DFT results

When B diffusion along the coincidence interface of Cu(111) with bcc Ta(110) (14:10 coincidence cell, rotation angle 10.2°, Ta strained by 3.1% and -2.7%) is calculated with PBEsol (remark: the same calculation in r2SCAN missed its lab check; an idealized interface), the interstitial B Em ∥ [-101] is 1.39 eV and the interstitial B Em ∥ [1-21] is 1.39 eV.
When B diffusion along the (10-13)[1-210] symmetric tilt grain boundary in hcp Ru is calculated with RPBE (remark: the same calculation in r2SCAN missed its lab check), the interstitial B Em ∥ [1-210] is 2.15 eV and the interstitial B Em ∥ [30-3-2] is 3.23 eV.